Formula	System	Method	Remark	Result
(101) surface of α-cristobalite SiO₂ with 4.9 Q³ silanols/nm²	band of the bend of OH bonded to Si (mixed with the Si-O stretch of OH bonded to Si; motion of the slab's own bonds; the 4th highest in wavenumber of 6 such; one mode per cell) at the reacting site before the step Si-O-H* + HfCl4 → Si-O-HfCl3* + HCl (earlier: SiCl4 binds at O-H and loses Cl as HCl, then H2O replaces the grafted group's Cl with OH, releasing HCl (three times)), 1.6 nm² per periodic cell	rev-vdW-DF2	such values missed their lab check in r2SCAN+rVV10	harmonic wavenumber 982 cm-1
otherwise H-covered Si(001)-2×1	band of the bend of GeH bonded to three Si (2 modes per cell) at the reacting site before the step Br* + H* → HBr(g) (at neighbouring atoms of two dimers in one row (Ge-Br and Ge-H)), 2.4 nm² cell	rev-vdW-DF2	-	harmonic wavenumber (intensity-weighted mean) 535 cm-1